Q: What does r2SCAN give for a sheet of Hf2TaSSe5?
A: The lattice constant a is 3.651 Å, the lattice constant b is 19.05 Å and the height between the outermost atoms is 3.218 Å.